DFT results

Compound	System	Method	Remark	Result
hydroxylated monoclinic HfO2(-111) surface (2.3 terminal OH/nm², 2.3 bridging OH/nm²)	C atom (bonded to 3 H and C; one of 2 alike) of intact adsorbed acetylacetone (enol), adsorbed at a surface density of 0.76 × 10¹⁴ per cm²	PBEsol ΔSCF on r²SCAN+rVV10 geometries	not checked against measurements; at best metastable, as a reacted form is lower; a bond of the surface opens	EB(C 1s) − EB(C 1s of C bonded to 3 H and C in gaseous Hacac, 1.49 Å from its heavy neighbor) -1.55 eV
clean (0001) surface of ruthenium	C atom (bonded to 3 H and N; one of 2 alike) of intact adsorbed 1,3-dimethylimidazol-2-ylidene, adsorbed at a surface density of 0.99 × 10¹⁴ per cm²	RPBE ΔSCF on r²SCAN+rVV10 geometries	not checked against measurements	core-level C 1s binding-energy shift (relative to C bonded to 3 H and N in gaseous IMe, after adding the adsorbate-free surface's work function) -0.88 eV
clean TiN(100)	C atom (bonded to 2 O and C) of intact adsorbed acetic acid, adsorbed at a surface density of 0.86 × 10¹⁴ per cm²	PBEsol ΔSCF on r²SCAN+rVV10 geometries	not checked against measurements	C 1s CLS (reference: C bonded to 2 O and C in AcOH gas, adsorbate-free surface WF added) -4.58 eV
F–Si(100)(2×1) with one Si–F bond per dimer atom	C atom (in C5H5N; bonded to H, C and N) of reacted pyridine (inserted into a surface Si-Si bond), adsorbed at a surface density of 0.85 × 10¹⁴ per cm²	HSE06 ΔSCF on r²SCAN+rVV10 geometries	not checked against measurements; other products may be lower	core-level C 1s binding-energy shift (relative to C bonded to H, N and C in gaseous pyridine) -0.39 eV